Within DFT-r2SCAN, AlVSrS$_4$ (P4/nbm, #125) is found to have an elastic stiffness constant C$_{44}$ of 14.06 GPa, a maximum spin magnetic moment on a single atom of 1.778 μB, a VRH Poisson's ratio of 0.282, a polycrystalline longitudinal sound velocity of 4.675 km/s, a v$_t$ (polycrystal) of 2.574 km/s and a Debye characteristic temperature from elastic data of 295.5 K.
Within DFT-PBEsol, substitutional antimony on the silicon site (4-fold site) in CuPd$_4$Sr$_2$Si$_3$ (P$\bar{4}$m2, #115) (1-in-12 replacement) is found to have an average DOS within approximately ±0.4 eV of the Fermi level of 0.501 states/eV per atom.